Simulation summary

hydroxylated α-cristobalite SiO$_{2}$(101) with 4.9 single silanols per nm², etch step (*O)SiF3 + HF(g) → *OH + SiF4(g) (HF breaking the last Si-O back bond, with a neighbouring group of the surface as the proton's relay; once the site has reacted with 2 HF), A = 1.63 nm² per surface cell | r2SCAN+rVV10 (remark: not checked against measurements) | adsorption energy E$_{ads}$ prior to reaction, with negative values for exothermic adsorption: -0.72 eV | ΔE (separated reactants → separated products): -0.14 eV | reaction energy ΔE = E(separated products) − E(separated reactants), best site found: -0.20 eV | ΔE$_{rxn}$ (separated reactants → adsorbed products, before desorption): -0.53 eV | energy of the desorbed gaseous product relative to its adsorbed state: 0.38 eV
Si(110), with one H on each top Si atom, etch step (*Si)(*SiH)2SiH + CF3(g) → (*Si)(*SiH)2Si• + CHF3(g) (CF3• taking H), 1.25 nm² cell | rev-vdW-DF2//r2SCAN+rVV10 (remark: not checked against measurements) | adsorption energy ΔE$_{ads}$ of the unreacted species (more negative = more strongly bound): -0.17 eV | ΔE$_{rxn}$ with reactants and products at infinite separation: -1.21 eV | ΔE (separated reactants → adsorbed products): -1.37 eV | energy required to desorb the volatile reaction product: 0.16 eV
Si$_{0.5}$Ge$_{0.5}$(100)-(2×1) with one H per dimer atom, etch step (*Ge)2(*GeH)SiH + HF(g) → (*Ge)2SiHF + *GeH2 (HF breaking the Si-Ge dimer bond), initial bond lengths at one Si site: Si–H 1.49 Å, Si–Ge 2.38, 2.39, 2.44 Å, cell area 1.22 nm² | r2SCAN+rVV10 (remark: not checked against measurements; one random arrangement of the alloy) | adsorption energy E$_{ads}$ prior to reaction, with negative values for exothermic adsorption: -0.23 eV | product energy with respect to the separated reactants: -1.16 eV